[optB88-vdW] HfSiO4 (hafnium silicate) (I4_1/amd, No. 141), Ba_Hf, 1 in 8: cell spin magnetic moment = 2 Bohr magnetons, maximum local spin moment = 0.185 Bohr magnetons
[r²SCAN+D3(BJ)] BaGa2Se4 (Cccm), P substituting for Se (site 1 of 2), 1 in 16: cell spin magnetic moment = 1 Bohr magnetons, maximum local spin moment = 0.449 Bohr magnetons
[r²SCAN+rVV10] VNCl4 (P-1, No. 2), Si_N, 1 in 6: cell spin magnetic moment = 3 Bohr magnetons
[DFT (r2SCAN)] zinc-blende beryllium selenide, Fe_Be, 1 in 27: cell spin magnetic moment = 4.001 Bohr magnetons, maximum local spin moment = 3.378 Bohr magnetons
[DFT-PBEsol] CsLaIn2Br6 (R3), neutral In vacancy (site 1 of 2), 30-atom cell (remark: doubtful: the moment doesn't fit the electron count, so bands are partly filled on this k-mesh): cell spin magnetic moment = 0.570 Bohr magnetons, maximum local spin moment = 0.085 Bohr magnetons
[DFT (LDA)] ordered W0.75Mo0.25S0.5Se1.5 (Cm, No. 8), S_W^× (next to 6 Se), 24-atom cell (remark: doubtful): cell spin magnetic moment = 0.000 Bohr magnetons
[optPBE-vdW] AgC2N3 (silver dicyanamide) (Pnma, No. 62), Te_Ag, 1 in 8 (remark: doubtful): cell spin magnetic moment = 1.001 Bohr magnetons
[DFT-PBEsol] AlNbO4 (aluminum niobate) (P2/c, No. 13), Zn_Al, 1 in 8: cell spin magnetic moment = 0.972 Bohr magnetons, maximum local spin moment = 0.070 Bohr magnetons
[DFT (r2SCAN)] Cr2GaC MAX phase (P63/mmc), Pb substituting for Ga, 12.5% Pb (remark: doubtful): cell spin magnetic moment = 21.81 Bohr magnetons
[vdW-DF-cx] antiferroelectric potassium cyanide, O_N, 1 in 8: cell spin magnetic moment = 1 Bohr magnetons, maximum local spin moment = 0.276 Bohr magnetons
[PBEsol+SOC] alpha-tungsten(VI) oxide (P4/ncc, No. 130), Ni_W, 25% Ni: cell spin magnetic moment = 2.077 Bohr magnetons, maximum local spin moment = 0.825 Bohr magnetons, maximum absolute local orbital moment = 0.045 Bohr magnetons
[vdW-DF-cx] Lu2Si2O7 (C2/m), Hf substituting for Lu, 1 in 6: cell spin magnetic moment = 0.934 Bohr magnetons